{"compound": "bare (111) face of Pt", "system": "one impact of a neutral 6.8 eV Xe atom, 30° off normal, 0 K slab, initial line of flight 0.83 and 1.94 Å from two outermost-layer Pt atoms", "method": "r²SCAN molecular dynamics", "remark": "one trajectory, not a mean", "deepest penetration of the xenon projectile beneath the uppermost slab atom (negative if it stays above that atom) [angstrom]": -1.74, "minimum projectile–Pt separation during the impact [angstrom]": 2.11, "maximum E_recoil over all Pt atoms of the slab [eV]": 2.63}